First-principles data

When a single Mo adatom on Mo(110) with Zn in a quarter of its top layer is calculated with r2SCAN+rVV10 (remark: the added element's arrangement is assumed), the shortest distance to an Mo atom at the transition state of the lowest-barrier hop is 2.24 Å, the elevation above the unadsorbed surface's outermost atom at the activated state of the easiest hop is 1.74 Å, the Bader charge at the transition state of the lowest-barrier hop is 0.04 e and the absolute value of the Hirshfeld-projected spin moment on the adatom, easiest-hop TS is 1.95 μB.